Computed values

PBE0-D3(BJ) predicts that the gas-phase reaction SiCl3(dmae) → SiCl3 + dmae (dmae: 2-dimethylaminoethoxo) has a d(Si-O) to the leaving ligand in the reactant of 1.607 Å, a d(Si-N) to the leaving ligand in the reactant of 3.162 Å, a sum of Wiberg-Mayer bond orders to the leaving ligand of 0.85, a relaxed force constant of the bond that breaks of 510 N/m, a Bader charge of the leaving ligand in the reactant of -0.78 e and an electronic dissociation energy with fragments kept at their geometries in the reactant of 497 kJ mol⁻¹.

PBE0-D3(BJ) gives the gas-phase reaction Si(NMe2)2(OH)2 → Si(NMe2)2(OH) + OH a d(Si-O) to the leaving ligand in the reactant of 1.651 Å, a sum of Wiberg-Mayer bond orders to the leaving ligand of 0.76, a relaxed force constant of the bond that breaks of 440 N/m, a Bader charge of the leaving ligand in the reactant of -0.83 e and an electronic dissociation energy with fragments kept at their geometries in the reactant of 554 kJ mol⁻¹.

PBE0-D3(BJ) gives the gas-phase reaction SiH2(OMe2) → SiH2 + Me2O a d(Si-O) to the leaving ligand in the reactant of 1.991 Å, a sum of Wiberg-Mayer bond orders to the leaving ligand of 0.43, a relaxed force constant of the bond that breaks of 91 N/m, a Bader charge of the leaving ligand in the reactant of -0.01 e and an electronic dissociation energy with fragments kept at their geometries in the reactant of 104 kJ mol⁻¹.